Computed values

TPSS predicts that a substitutional indium impurity at the tungsten site in WTaS2Se2 (#156) (1 out of 4) has a density of states within about 0.4 eV of the Fermi level of 0.560 states/eV per atom.
r²SCAN gives O substituting for C (next to 3 Nb and 3 Ti) in TiNb3C2N2 (R3m) (1 in 8) a density of states within about 0.4 eV of the Fermi level of 0.326 states/eV per atom.